First-principles data

Formula	Symmetry	System	Theory	Remark	m_e* [m_0]
Ba2LaTaO6	C2/m	uniaxial strain ∥ [100]: +1%, transverse dimensions constant	PBEsol	doubtful	0.74
MoInO4	P-3m1	-	PBEsol	-	2.61
Sr3V2O8	C2	-	LDA	doubtful	1.93
I2Br	C2	uniaxial [100] strain of -1%	r²SCAN+D3(BJ)	-	0.82
Si3Ge4	C2/m	-	r²SCAN	doubtful	0.27
Cd2Hg2SeTe3	Fmm2	-	r²SCAN	doubtful: the gap is so narrow that the bands may be inverted	0.02
Pb3Hg2S5	I4/mmm	-	HSE06	-	0.23
C30H18	C2/c	pressurized to 6 GPa	AK13	-	1.06
PbGe7SeTe7	Cm	-	PBEsol	doubtful: the gap is so narrow that the bands may be inverted	0.36
MgHg2ZnSe4	Aem2	-	N12	-	0.06
CsHgN3O6	R3	-4.5% equibiaxial strain in (0001)	WC	-	0.46
C6H4N2O4	P21/c	-	rVV10	-	3.05
GeH2Br2	C2/m	in the GeH2Cl2 lattice	r²SCAN+rVV10	-	0.39
CsNbCl6	F-43m	-	SCAN	-	2.04
MgNa2SnS4	P-42m	-	HSE06	-	0.32
C3H12GaN	R3m	-	rVV10	doubtful	2.17
MgZn5S3Te3	P3m1	uniaxial [11-20] strain of -0.75%	PBEsol	-	0.13
Rb2AgCuTe2	P-6m2	in the K2AgCuTe2 lattice	PBEsol+D3(BJ)+SOC	-	0.07
C12H14Cl4N4O2Pt	P-1	pressurized to 3 GPa	LDA	-	2.58
As2S3	P-1	uniaxial [010] strain of +0.5%	r²SCAN+D3(BJ)	doubtful	0.86
Ag2SbInTe4	C2	in the Ag2SbGaTe4 lattice	HSE06	-	0.31
Sc2Al3P3S3	Pmm2	-	N12	-	1.15
BaSr2MgAs2O	I4mm	-	PBEsol	-	0.14
GeSe2	I-42d	pressurized to 2 GPa	HSE06	-	0.51
In2AlN3	P3m1	-	PBEsol	-	0.07
1T-HfS2	-	uniaxial [0001] strain of +2%	LDA	-	0.56
SnGe2Si3N8	Pm	-	SCAN	-	0.36
Cd2Zn2Se3Te	C2	-0.5% equibiaxial strain in (001)	PBEsol	-	0.07
AlN	-	-	MS2	-	0.30
C38H40Cl6N6O2S2	P-1	pressurized to 1 GPa	rVV10	doubtful	1.00
Cd3Mg2STe4	Cm	-	PBEsol	-	0.12
LaCN2Cl	P21/m	under biaxial strain of -3.6% in the (001) plane, other dimensions fixed	revTPSS	-	1.40